Relaxed structures from a DFT study of interstitial Li at the Si core of the basal 90° Shockley partial in SiC (P63mc)

They can include metastable forms and reference structures, such as a clean host or a free molecule. Learned potentials proposed many of the starting structures, and made any amorphous part.

The defect in the dipole's cell (C448LiSi448, charge +2, net moment 1 μB), relaxed in r2SCAN:
897
Lattice="19.5304 -20.1947 -1.4829 17.7455 20.1947 1.5496 0 0 12.3107" pbc="T T T"
C 7.011 -2.978 -0.084
Si 5.333 -2.253 -0.104
C 19.1 -17.97 -0.033
Si 20.902 -17.345 -0.034
C 20.982 -15.452 -0.01
C 15.688 -15.424 -0.013
Si 17.464 -14.799 -0.008
Si 22.776 -14.829 -0.004
C 17.498 -12.908 0.013
C 22.814 -12.922 0.022
Si 15.737 -12.273 0.015
Si 21.04 -12.289 0.021
Si 26.389 -12.322 0.046
C 10.428 -10.413 0.024
C 15.735 -10.396 0.034
C 21.05 -10.393 0.041
Si 13.962 -9.776 0.034
Si 19.27 -9.761 0.041
Si 24.618 -9.757 0.049
C 8.648 -7.95 0.005
Si 10.419 -7.354 0.038
C 31.816 -5.32 0.029
Si 6.935 -4.851 -0.033
C 33.741 -2.813 -0.005
C 28.187 -2.61 0.02
Si 31.984 -2.151 -0.015
C 26.399 -10.4 0.052
C 13.94 -7.899 0.052
C 19.248 -7.864 0.061
C 24.615 -7.832 0.064
C 29.976 -7.831 0.053
Si 15.694 -7.257 0.061
Si 21.017 -7.235 0.067
Si 26.399 -7.196 0.065
C 10.412 -5.506 0.062
C 15.644 -5.374 0.085
C 20.962 -5.34 0.088
C 26.388 -5.254 0.076
Si 12.138 -4.817 0.085
Si 17.389 -4.727 0.09
Si 22.721 -4.697 0.101
Si 28.224 -4.649 0.103
C 12.083 -2.933 0.132
C 17.277 -2.834 0.113
C 22.62 -2.8 0.121
Si 15.479 -2.218 0.124
Si 20.783 -2.185 0.116
C 20.576 -0.303 0.134
Si 18.764 0.325 0.127
Si 10.319 -2.407 0.156
Si 26.178 -2.037 0.177
C 15.257 -0.333 0.151
Si 13.426 0.278 0.198
Si 24.028 0.384 0.186
C 25.826 -0.203 0.291
C 9.897 -0.573 0.452
C 8.309 -0.558 1.1
C 29.619 -0.2 1.308
C 4.436 -2.875 1.447
Si 7.89 -2.391 1.441
C 2.929 -0.318 1.412
Si 4.76 0.292 1.364
Si 31.412 0.391 1.428
C 4.937 2.183 1.429
Si 6.778 2.765 1.438
Si 18.246 -17.331 1.508
C 23.656 -15.472 1.531
C 18.326 -15.441 1.528
Si 14.834 -14.772 1.528
Si 20.11 -14.812 1.532
Si 7.767 -7.347 1.538
C 7.779 -5.493 1.521
C 31 -2.765 1.532
Si 2.714 -2.213 1.45
Si 34.673 -2.186 1.529
Si 29.22 -2.057 1.511
C 34.869 -0.291 1.498
Si 36.683 0.335 1.505
C 31.585 2.275 1.501
Si 33.363 2.886 1.513
Si 28.166 3.033 1.522
C 6.819 4.675 1.494
C 28.179 4.873 1.541
Si 29.95 5.459 1.539
Si 10.433 10.426 1.544
C 15.801 12.309 1.53
C 21.1 12.285 1.533
Si 17.587 12.931 1.527
Si 22.872 12.889 1.535
Si 12.248 12.966 1.529
C 17.645 14.825 1.506
C 22.908 14.765 1.511
Si 14.108 15.482 1.504
Si 19.438 15.452 1.5
C 19.554 17.35 1.469
Si 17.813 17.996 1.471
C 14.856 -12.893 1.55
C 20.15 -12.914 1.555
C 25.487 -12.947 1.577
Si 13.092 -12.267 1.552
Si 18.382 -12.282 1.556
Si 23.712 -12.3 1.567
C 13.087 -10.404 1.569
C 18.387 -10.394 1.576
C 23.724 -10.391 1.583
Si 11.313 -9.802 1.566
Si 16.612 -9.764 1.577
Si 21.94 -9.758 1.583
Si 27.291 -9.759 1.595
C 11.302 -7.943 1.577
C 16.587 -7.875 1.597
C 21.927 -7.851 1.601
C 27.298 -7.823 1.602
Si 13.053 -7.295 1.593
Si 18.349 -7.243 1.603
Si 23.703 -7.216 1.607
Si 29.088 -7.203 1.599
C 13.018 -5.423 1.62
C 18.293 -5.355 1.625
C 23.664 -5.311 1.625
C 29.115 -5.264 1.609
Si 9.542 -4.916 1.602
Si 14.75 -4.751 1.629
Si 20.047 -4.715 1.632
Si 25.439 -4.652 1.634
Si 30.945 -4.669 1.571
C 10.51 2.084 1.648
C 15.938 2.202 1.649
C 21.248 2.231 1.643
C 26.429 2.399 1.63
Si 12.303 2.767 1.647
Si 17.698 2.839 1.639
Si 22.98 2.887 1.64
C 12.237 4.671 1.604
C 17.615 4.726 1.61
C 22.921 4.765 1.609
Si 8.627 5.282 1.561
Si 14.02 5.329 1.603
Si 19.377 5.368 1.606
Si 24.66 5.439 1.593
C 8.636 7.217 1.555
C 13.993 7.238 1.578
C 19.34 7.259 1.582
C 24.643 7.304 1.577
C 29.954 7.323 1.56
Si 12.205 7.858 1.57
Si 17.558 7.88 1.578
Si 22.868 7.9 1.578
Si 28.18 7.928 1.563
C 12.208 9.775 1.551
C 17.551 9.771 1.557
C 22.856 9.768 1.562
Si 15.778 10.405 1.551
Si 21.089 10.399 1.555
Si 26.397 10.385 1.565
C 9.557 -3.086 1.667
C 14.651 -2.859 1.661
C 19.934 -2.82 1.653
C 25.336 -2.747 1.677
Si 12.866 -2.26 1.681
Si 18.12 -2.2 1.654
Si 23.467 -2.156 1.67
C 17.922 -0.316 1.668
C 23.214 -0.278 1.712
Si 16.104 0.31 1.682
Si 21.407 0.344 1.678
C 12.578 -0.377 1.763
Si 10.704 0.185 1.892
Si 26.614 0.562 1.858
Si 7.493 0.206 2.747
Si 28.82 0.56 2.786
C 5.619 -0.36 2.875
C 19.1 -17.97 3.044
Si 20.902 -17.345 3.043
Si 6.935 -4.851 3.045
C 7.011 -2.978 2.993
Si 5.334 -2.253 2.974
C 32.206 -0.264 2.993
Si 2.074 0.321 2.959
Si 34.031 0.354 3.032
C 7.685 2.104 2.967
C 2.239 2.213 2.982
C 29.008 2.394 3.04
Si 4.056 2.825 2.976
Si 30.769 2.952 3.042
Si 5.93 5.329 3.034
C 14.977 14.84 3.047
C 20.29 14.808 3.044
Si 22.071 15.423 3.041
Si 16.783 15.465 3.041
C 16.894 17.364 3.016
C 20.982 -15.452 3.067
C 15.686 -15.423 3.065
Si 17.464 -14.799 3.07
Si 22.776 -14.829 3.074
C 17.498 -12.908 3.091
C 22.813 -12.922 3.1
Si 15.736 -12.273 3.092
Si 21.041 -12.288 3.098
Si 26.389 -12.321 3.123
C 10.429 -10.413 3.102
C 15.735 -10.396 3.111
C 21.051 -10.391 3.118
C 26.399 -10.4 3.129
Si 13.962 -9.776 3.111
Si 19.271 -9.761 3.119
Si 24.618 -9.754 3.127
C 8.648 -7.95 3.083
C 13.94 -7.899 3.13
C 19.25 -7.863 3.138
C 24.615 -7.833 3.141
C 29.978 -7.837 3.134
Si 10.419 -7.354 3.115
Si 15.694 -7.258 3.138
Si 21.019 -7.234 3.144
Si 26.397 -7.189 3.144
C 10.412 -5.506 3.139
C 31.818 -5.32 3.11
Si 28.178 -4.591 3.126
C 33.731 -2.81 3.073
C 28.166 -2.613 3.078
Si 31.966 -2.156 3.061
C 34.199 2.24 3.052
Si 9.545 2.69 3.139
C 9.528 4.625 3.118
C 14.936 4.709 3.148
C 20.276 4.739 3.149
C 25.547 4.836 3.135
C 30.811 4.818 3.073
Si 11.32 5.292 3.133
Si 16.708 5.354 3.144
Si 22.027 5.388 3.143
Si 27.301 5.474 3.091
C 11.311 7.218 3.11
C 16.672 7.252 3.12
C 21.996 7.27 3.121
C 27.295 7.329 3.101
Si 9.531 7.857 3.095
Si 14.885 7.87 3.114
Si 20.219 7.886 3.118
Si 25.519 7.919 3.112
C 9.538 9.785 3.084
C 14.883 9.771 3.093
C 20.208 9.768 3.098
C 25.511 9.775 3.106
Si 13.108 10.41 3.087
Si 18.439 10.404 3.092
Si 23.737 10.39 3.098
C 13.128 12.326 3.071
C 18.458 12.3 3.07
C 23.739 12.261 3.079
Si 14.924 12.941 3.066
Si 20.236 12.919 3.068
C 15.643 -5.375 3.163
C 20.967 -5.339 3.164
C 26.384 -5.26 3.156
Si 12.137 -4.817 3.162
Si 17.388 -4.727 3.168
Si 22.732 -4.696 3.173
C 12.083 -2.933 3.21
C 17.276 -2.835 3.191
C 22.617 -2.799 3.203
Si 10.32 -2.407 3.234
Si 15.478 -2.218 3.202
Si 20.784 -2.187 3.196
Si 26.226 -2.087 3.208
C 15.255 -0.334 3.229
C 20.579 -0.303 3.215
Si 18.765 0.325 3.206
C 13.246 2.17 3.199
C 18.606 2.216 3.182
C 23.868 2.265 3.185
Si 15.018 2.818 3.183
Si 20.353 2.856 3.177
Si 25.565 2.984 3.16
Si 13.426 0.278 3.276
Si 24.03 0.381 3.257
C 25.842 -0.222 3.354
C 9.897 -0.573 3.53
C 8.309 -0.558 4.178
C 29.531 -0.195 4.398
Si 4.76 0.292 4.442
C 4.437 -2.875 4.525
Si 7.89 -2.391 4.519
Si 2.715 -2.213 4.528
C 2.93 -0.318 4.489
Si 31.404 0.407 4.518
C 4.937 2.183 4.506
Si 6.778 2.765 4.515
C 19.554 17.35 4.547
Si 17.813 17.996 4.548
C 18.003 19.892 4.523
Si 18.247 -17.331 4.585
C 23.656 -15.472 4.608
C 18.326 -15.441 4.605
Si 14.835 -14.772 4.608
Si 20.111 -14.812 4.609
C 14.855 -12.893 4.628
C 20.15 -12.913 4.633
Si 13.092 -12.267 4.63
Si 18.383 -12.282 4.634
Si 23.712 -12.299 4.645
C 13.087 -10.404 4.646
Si 11.313 -9.802 4.644
Si 7.767 -7.347 4.615
C 7.779 -5.493 4.598
Si 30.928 -4.666 4.642
C 30.988 -2.755 4.61
Si 34.672 -2.186 4.604
Si 29.194 -2.075 4.586
C 34.872 -0.291 4.57
Si 36.684 0.335 4.579
C 31.575 2.281 4.581
Si 33.363 2.889 4.592
Si 28.173 3.027 4.597
C 6.819 4.675 4.571
C 28.179 4.866 4.62
Si 8.627 5.282 4.638
Si 29.95 5.457 4.617
C 8.636 7.216 4.633
C 29.953 7.321 4.638
Si 12.206 7.858 4.647
Si 28.18 7.928 4.641
C 12.209 9.773 4.629
C 17.551 9.771 4.634
C 22.857 9.768 4.64
Si 10.434 10.424 4.623
Si 15.778 10.405 4.628
Si 21.089 10.399 4.633
Si 26.397 10.385 4.643
C 15.801 12.309 4.608
C 21.1 12.284 4.611
Si 17.587 12.931 4.605
Si 22.872 12.889 4.612
Si 12.248 12.965 4.608
C 17.646 14.825 4.583
C 22.908 14.765 4.588
Si 14.107 15.482 4.583
Si 19.438 15.452 4.578
C 25.487 -12.947 4.654
C 18.388 -10.394 4.653
C 23.725 -10.391 4.661
Si 16.612 -9.764 4.654
Si 21.941 -9.758 4.661
Si 27.292 -9.757 4.672
C 11.301 -7.943 4.655
C 16.587 -7.875 4.674
C 21.928 -7.851 4.679
C 27.297 -7.823 4.678
Si 13.052 -7.295 4.67
Si 18.349 -7.243 4.68
Si 23.704 -7.215 4.684
Si 29.082 -7.187 4.667
C 13.018 -5.423 4.697
C 18.294 -5.355 4.702
C 23.666 -5.31 4.703
C 29.095 -5.245 4.655
Si 9.542 -4.916 4.68
Si 14.75 -4.751 4.706
Si 20.049 -4.715 4.707
Si 25.443 -4.653 4.706
C 9.557 -3.086 4.744
C 14.651 -2.859 4.738
C 19.931 -2.821 4.73
C 25.356 -2.746 4.742
Si 18.119 -2.201 4.731
Si 23.483 -2.159 4.742
C 17.921 -0.316 4.745
C 10.51 2.084 4.726
C 15.939 2.202 4.727
C 21.253 2.231 4.721
C 26.438 2.388 4.707
Si 12.303 2.767 4.725
Si 17.698 2.839 4.716
Si 22.983 2.887 4.717
C 12.237 4.671 4.681
C 17.615 4.726 4.688
C 22.922 4.764 4.686
Si 14.02 5.329 4.68
Si 19.377 5.368 4.683
Si 24.662 5.439 4.672
C 13.993 7.237 4.656
C 19.34 7.259 4.66
C 24.644 7.303 4.655
Si 17.558 7.88 4.655
Si 22.868 7.899 4.656
Si 12.866 -2.26 4.759
C 12.577 -0.377 4.841
C 23.235 -0.277 4.793
Si 16.103 0.31 4.759
Si 21.416 0.344 4.756
Si 26.559 0.563 4.893
Si 10.704 0.185 4.97
Si 7.493 0.206 5.824
C 5.619 -0.36 5.952
Si 2.074 0.321 6.036
Si 28.901 0.571 5.952
C 7.685 2.104 6.045
C 19.101 -17.969 6.121
Si 20.903 -17.345 6.12
C 20.982 -15.451 6.144
C 15.688 -15.423 6.143
Si 17.465 -14.799 6.148
Si 6.935 -4.851 6.122
C 7.011 -2.978 6.071
C 33.732 -2.81 6.148
Si 5.334 -2.253 6.051
Si 31.969 -2.154 6.133
C 32.219 -0.262 6.061
Si 34.037 0.354 6.102
C 2.239 2.213 6.059
C 34.2 2.24 6.128
C 28.999 2.395 6.131
Si 4.056 2.825 6.053
Si 30.775 2.956 6.132
Si 5.93 5.329 6.112
C 13.13 12.325 6.148
C 18.458 12.3 6.147
Si 14.925 12.941 6.143
Si 20.236 12.919 6.146
C 14.98 14.841 6.123
C 20.29 14.808 6.122
Si 22.072 15.423 6.118
Si 16.784 15.465 6.118
C 16.893 17.364 6.093
Si 22.776 -14.829 6.151
C 17.498 -12.907 6.169
C 22.814 -12.922 6.177
Si 15.737 -12.273 6.17
Si 21.041 -12.288 6.176
Si 26.389 -12.321 6.201
C 10.428 -10.413 6.179
C 15.735 -10.396 6.189
C 21.051 -10.391 6.195
C 26.399 -10.399 6.207
Si 13.962 -9.776 6.189
Si 19.271 -9.761 6.196
Si 24.618 -9.754 6.204
C 8.648 -7.949 6.16
C 13.94 -7.899 6.207
C 19.25 -7.864 6.216
C 24.616 -7.832 6.219
C 29.978 -7.837 6.203
Si 10.419 -7.354 6.193
Si 15.694 -7.258 6.216
Si 21.019 -7.234 6.22
Si 26.398 -7.189 6.22
C 10.412 -5.506 6.217
C 15.643 -5.375 6.24
C 20.967 -5.34 6.242
C 26.385 -5.26 6.235
C 31.818 -5.32 6.179
Si 12.137 -4.817 6.24
Si 17.388 -4.727 6.245
Si 22.732 -4.696 6.246
Si 28.182 -4.595 6.182
C 28.174 -2.621 6.165
Si 9.544 2.69 6.217
C 9.528 4.625 6.196
C 14.936 4.709 6.226
C 20.276 4.739 6.226
C 25.549 4.834 6.21
C 30.808 4.818 6.154
Si 11.32 5.292 6.21
Si 16.708 5.353 6.221
Si 22.027 5.388 6.22
Si 27.302 5.475 6.17
C 11.311 7.217 6.188
C 16.672 7.252 6.197
C 21.996 7.27 6.198
C 27.296 7.329 6.178
Si 9.531 7.857 6.172
Si 14.886 7.87 6.192
Si 20.219 7.886 6.195
Si 25.52 7.919 6.189
C 9.537 9.782 6.161
C 14.884 9.771 6.171
C 20.208 9.768 6.175
C 25.511 9.775 6.183
Si 13.109 10.41 6.164
Si 18.439 10.404 6.169
Si 23.737 10.39 6.176
C 23.739 12.261 6.156
C 12.083 -2.933 6.288
C 17.276 -2.835 6.269
C 22.616 -2.8 6.271
Si 10.319 -2.407 6.312
Si 15.478 -2.218 6.279
Si 20.784 -2.187 6.269
Si 26.247 -2.092 6.27
C 15.255 -0.334 6.307
C 20.58 -0.303 6.288
Si 18.766 0.325 6.281
Si 24.054 0.391 6.335
C 13.246 2.17 6.276
C 18.607 2.216 6.258
C 23.874 2.267 6.263
Si 15.018 2.818 6.261
Si 20.354 2.856 6.254
Si 25.572 2.982 6.257
C 25.927 -0.215 6.442
Si 13.425 0.278 6.353
C 9.896 -0.573 6.607
C 8.309 -0.558 7.256
C 29.619 -0.201 7.486
Si 4.76 0.292 7.519
C 4.437 -2.875 7.602
Si 7.89 -2.391 7.597
Si 2.714 -2.213 7.605
C 2.929 -0.318 7.566
C 34.875 -0.291 7.644
Si 31.429 0.396 7.599
C 4.937 2.183 7.584
Si 6.778 2.765 7.593
C 6.819 4.675 7.649
C 19.554 17.35 7.624
Si 17.813 17.996 7.625
C 18.004 19.892 7.599
Si 18.249 -17.33 7.663
C 23.656 -15.472 7.686
C 18.328 -15.44 7.683
Si 14.836 -14.771 7.686
Si 20.111 -14.812 7.687
C 14.857 -12.892 7.706
C 20.15 -12.913 7.71
C 25.487 -12.947 7.732
Si 13.092 -12.266 7.708
Si 18.383 -12.282 7.711
Si 23.712 -12.299 7.722
C 13.087 -10.403 7.724
C 18.387 -10.394 7.73
C 23.724 -10.391 7.738
Si 11.313 -9.802 7.722
Si 16.612 -9.763 7.732
Si 21.94 -9.758 7.738
Si 27.291 -9.759 7.749
C 11.301 -7.943 7.732
Si 7.766 -7.347 7.693
Si 13.053 -7.295 7.748
Si 29.088 -7.203 7.737
C 7.779 -5.493 7.676
C 29.115 -5.263 7.704
Si 30.945 -4.67 7.714
C 31.002 -2.764 7.689
Si 34.675 -2.186 7.68
Si 29.22 -2.067 7.658
Si 36.686 0.335 7.655
C 31.585 2.278 7.66
Si 33.366 2.888 7.671
Si 28.165 3.038 7.698
C 28.179 4.875 7.7
Si 8.627 5.282 7.716
Si 29.95 5.46 7.699
C 8.636 7.216 7.71
C 13.993 7.238 7.734
C 19.34 7.259 7.737
C 24.644 7.303 7.731
C 29.954 7.323 7.716
Si 12.206 7.858 7.725
Si 17.558 7.88 7.733
Si 22.868 7.899 7.733
Si 28.18 7.928 7.719
C 12.209 9.774 7.706
C 17.551 9.771 7.712
C 22.857 9.768 7.717
Si 10.433 10.424 7.697
Si 15.778 10.405 7.706
Si 21.089 10.399 7.711
Si 26.397 10.385 7.721
C 15.802 12.309 7.685
C 21.1 12.284 7.689
Si 17.588 12.931 7.683
Si 22.872 12.889 7.69
Si 12.248 12.965 7.682
C 17.646 14.825 7.661
C 22.908 14.765 7.666
Si 14.107 15.482 7.657
Si 19.438 15.452 7.656
C 16.587 -7.875 7.751
C 21.928 -7.851 7.757
C 27.298 -7.823 7.756
Si 18.349 -7.243 7.757
Si 23.704 -7.216 7.76
C 13.018 -5.423 7.775
C 18.293 -5.355 7.779
C 23.666 -5.31 7.781
Si 9.542 -4.916 7.757
Si 14.75 -4.751 7.784
Si 20.047 -4.715 7.783
Si 25.441 -4.65 7.778
C 9.557 -3.086 7.822
C 14.651 -2.859 7.816
C 19.934 -2.821 7.807
C 25.339 -2.741 7.794
Si 12.866 -2.26 7.837
Si 18.12 -2.201 7.809
Si 23.471 -2.157 7.807
C 17.922 -0.316 7.822
Si 16.104 0.31 7.836
Si 21.417 0.346 7.825
C 10.51 2.084 7.804
C 15.939 2.202 7.804
C 21.252 2.232 7.796
C 26.433 2.399 7.797
Si 12.303 2.767 7.802
Si 17.699 2.839 7.793
Si 22.982 2.888 7.798
C 12.237 4.671 7.759
C 17.615 4.726 7.765
C 22.922 4.765 7.762
Si 14.02 5.329 7.758
Si 19.377 5.368 7.761
Si 24.662 5.438 7.75
C 12.577 -0.377 7.919
C 23.24 -0.276 7.858
Si 10.704 0.185 8.047
Si 26.638 0.569 8.049
Si 7.492 0.206 8.902
C 5.619 -0.36 9.03
Si 28.84 0.563 8.991
C 7.011 -2.978 9.149
Si 5.333 -2.253 9.129
C 32.241 -0.264 9.142
Si 2.074 0.321 9.114
C 7.685 2.104 9.123
C 2.239 2.213 9.137
Si 4.056 2.825 9.131
C 19.102 -17.969 9.199
Si 20.903 -17.345 9.198
C 20.983 -15.451 9.222
C 15.69 -15.423 9.22
Si 17.465 -14.799 9.225
Si 22.776 -14.829 9.229
C 17.499 -12.907 9.246
Si 15.737 -12.273 9.248
C 8.647 -7.949 9.238
Si 6.935 -4.851 9.2
Si 28.223 -4.648 9.209
C 33.742 -2.813 9.226
C 28.184 -2.609 9.233
Si 31.986 -2.152 9.209
Si 34.046 0.353 9.182
C 34.205 2.24 9.206
C 29.013 2.402 9.206
Si 30.774 2.955 9.209
C 30.813 4.821 9.231
Si 5.93 5.329 9.189
Si 27.299 5.476 9.25
Si 9.531 7.857 9.25
C 9.538 9.785 9.238
C 14.883 9.771 9.248
Si 13.108 10.41 9.242
Si 18.439 10.404 9.247
C 13.128 12.326 9.225
C 18.458 12.3 9.225
C 23.739 12.261 9.234
Si 14.924 12.941 9.221
Si 20.236 12.919 9.223
C 14.978 14.84 9.2
C 20.29 14.808 9.2
Si 22.071 15.423 9.196
Si 16.784 15.464 9.195
C 16.896 17.363 9.169
C 22.814 -12.922 9.255
Si 21.041 -12.289 9.253
Si 26.389 -12.322 9.278
C 10.428 -10.413 9.257
C 15.735 -10.395 9.267
C 21.051 -10.392 9.272
C 26.399 -10.4 9.284
Si 13.962 -9.776 9.267
Si 19.27 -9.761 9.274
Si 24.618 -9.756 9.281
C 13.94 -7.899 9.285
C 19.248 -7.864 9.293
C 24.615 -7.832 9.297
C 29.976 -7.832 9.284
Si 10.419 -7.354 9.271
Si 15.694 -7.257 9.293
Si 21.017 -7.235 9.297
Si 26.399 -7.195 9.299
C 10.412 -5.506 9.295
C 15.643 -5.374 9.318
C 20.963 -5.34 9.318
C 26.388 -5.251 9.315
C 31.816 -5.32 9.261
Si 12.138 -4.817 9.318
Si 17.388 -4.727 9.323
Si 22.723 -4.696 9.317
C 17.277 -2.835 9.346
Si 20.785 -2.186 9.347
Si 26.158 -2.02 9.302
C 18.606 2.216 9.335
C 23.863 2.268 9.342
Si 9.544 2.69 9.294
Si 15.018 2.818 9.338
Si 20.353 2.856 9.332
Si 25.564 2.983 9.333
C 9.528 4.625 9.274
C 14.936 4.709 9.303
C 20.276 4.739 9.304
C 25.545 4.837 9.291
Si 11.32 5.292 9.288
Si 16.708 5.353 9.299
Si 22.027 5.388 9.298
C 11.311 7.218 9.266
C 16.672 7.252 9.275
C 21.996 7.27 9.275
C 27.295 7.331 9.256
Si 14.885 7.87 9.269
Si 20.219 7.886 9.273
Si 25.519 7.919 9.267
C 20.208 9.769 9.253
C 25.511 9.776 9.261
Si 23.737 10.39 9.253
C 12.083 -2.933 9.365
C 22.623 -2.798 9.35
Si 10.319 -2.407 9.389
Si 15.478 -2.218 9.357
C 15.256 -0.334 9.384
C 20.584 -0.302 9.362
Si 13.426 0.278 9.431
Si 18.767 0.326 9.357
Si 24.031 0.388 9.42
C 13.246 2.17 9.354
C 25.826 -0.198 9.521
C 9.896 -0.573 9.685
C 8.309 -0.558 10.333
C 29.635 -0.182 10.548
C 2.928 -0.318 10.645
Si 4.759 0.292 10.597
Si 18.248 -17.331 10.741
C 4.436 -2.875 10.68
Si 7.89 -2.391 10.674
Si 2.714 -2.213 10.683
Si 29.278 -2.024 10.731
C 34.879 -0.291 10.726
Si 36.687 0.335 10.735
Si 31.429 0.397 10.668
C 4.937 2.183 10.662
C 31.59 2.278 10.736
Si 6.778 2.765 10.671
Si 33.367 2.888 10.748
C 6.819 4.675 10.727
C 17.645 14.825 10.738
C 22.908 14.765 10.744
Si 14.109 15.481 10.736
Si 19.438 15.452 10.733
C 19.554 17.35 10.702
Si 17.814 17.996 10.703
C 18.004 19.892 10.677
C 23.656 -15.472 10.764
C 18.328 -15.441 10.761
Si 14.835 -14.772 10.762
Si 20.111 -14.812 10.765
C 14.856 -12.893 10.783
C 20.15 -12.913 10.788
C 25.487 -12.947 10.81
Si 13.092 -12.266 10.785
Si 18.383 -12.282 10.789
Si 23.711 -12.3 10.8
C 13.087 -10.403 10.802
C 18.387 -10.394 10.808
C 23.724 -10.39 10.816
Si 11.313 -9.802 10.799
Si 16.612 -9.763 10.81
Si 21.938 -9.762 10.816
Si 27.292 -9.76 10.827
C 11.301 -7.943 10.81
C 16.587 -7.874 10.829
C 21.922 -7.856 10.834
C 27.297 -7.824 10.834
Si 7.766 -7.347 10.771
Si 13.053 -7.295 10.826
Si 18.349 -7.243 10.835
Si 23.695 -7.231 10.839
Si 29.083 -7.194 10.823
C 7.779 -5.493 10.754
C 29.094 -5.24 10.812
Si 9.542 -4.916 10.835
Si 30.939 -4.666 10.798
Li 27.255 -3.351 10.815
C 31.021 -2.762 10.764
Si 34.677 -2.186 10.76
Si 28.166 3.032 10.764
C 12.237 4.671 10.837
C 17.615 4.726 10.843
C 22.92 4.766 10.841
C 28.178 4.873 10.776
Si 8.627 5.282 10.794
Si 14.02 5.329 10.836
Si 19.377 5.368 10.838
Si 24.66 5.441 10.828
Si 29.95 5.459 10.775
C 8.636 7.217 10.788
C 13.993 7.238 10.811
C 19.34 7.259 10.815
C 24.643 7.305 10.81
C 29.954 7.323 10.793
Si 12.205 7.858 10.802
Si 17.558 7.88 10.811
Si 22.867 7.9 10.811
Si 28.18 7.928 10.797
C 12.208 9.775 10.783
C 17.551 9.771 10.79
C 22.856 9.769 10.795
Si 10.433 10.426 10.777
Si 15.778 10.405 10.784
Si 21.088 10.399 10.788
Si 26.397 10.385 10.799
C 15.801 12.309 10.763
C 21.1 12.285 10.767
Si 17.587 12.931 10.76
Si 22.872 12.889 10.768
Si 12.248 12.966 10.761
C 13.018 -5.423 10.853
C 18.293 -5.355 10.857
C 23.636 -5.325 10.859
Si 14.75 -4.751 10.862
Si 20.047 -4.714 10.862
Si 25.382 -4.699 10.863
C 9.557 -3.086 10.9
C 14.651 -2.859 10.894
C 19.934 -2.82 10.884
C 25.355 -2.748 10.892
Si 12.866 -2.26 10.914
Si 18.121 -2.2 10.886
Si 23.468 -2.152 10.896
C 17.923 -0.315 10.899
C 23.217 -0.277 10.944
Si 16.104 0.31 10.913
Si 21.409 0.344 10.91
C 10.51 2.084 10.881
C 15.939 2.202 10.882
C 21.247 2.231 10.876
C 26.43 2.392 10.868
Si 12.303 2.767 10.88
Si 17.699 2.839 10.871
Si 22.978 2.888 10.875
C 12.578 -0.377 10.996
Si 10.704 0.185 11.125
Si 26.622 0.554 11.109
Si 7.492 0.206 11.98
Si 28.833 0.554 12.048
C 5.619 -0.36 12.108
C 32.239 -0.263 12.22
Si 2.073 0.321 12.193
C 7.685 2.104 12.2
C 2.239 2.213 12.215
Si 4.056 2.825 12.209
C 16.897 17.363 12.248
Si 34.042 0.352 12.26
C 34.205 2.24 12.284
C 29.008 2.395 12.278
Si 30.771 2.95 12.281
C 30.812 4.818 12.307
Si 5.93 5.328 12.267
Si 27.299 5.476 12.324
C 11.311 7.218 12.343
C 27.294 7.33 12.334
Si 9.531 7.857 12.328
Si 14.885 7.87 12.347
Si 25.519 7.919 12.345
C 9.537 9.784 12.316
C 14.883 9.771 12.326
C 20.208 9.769 12.331
C 25.511 9.776 12.339
Si 13.108 10.411 12.32
Si 18.439 10.404 12.325
Si 23.737 10.39 12.331
C 13.128 12.326 12.303
C 18.458 12.3 12.303
C 23.739 12.261 12.312
Si 14.924 12.941 12.299
Si 20.235 12.92 12.301
C 14.978 14.84 12.279
C 20.289 14.808 12.277
Si 22.071 15.423 12.274
Si 16.784 15.464 12.274
C 13.246 2.17 12.432
C 18.605 2.216 12.414
C 23.863 2.267 12.418
Si 9.545 2.69 12.372
Si 15.018 2.818 12.416
Si 20.351 2.856 12.41
Si 25.563 2.982 12.401
C 9.528 4.625 12.351
C 14.936 4.709 12.381
C 20.275 4.739 12.382
C 25.544 4.837 12.367
Si 11.32 5.293 12.366
Si 16.709 5.353 12.377
Si 22.027 5.388 12.376
C 16.672 7.252 12.353
C 21.996 7.27 12.354
Si 20.218 7.887 12.351
C 18.002 19.892 13.757
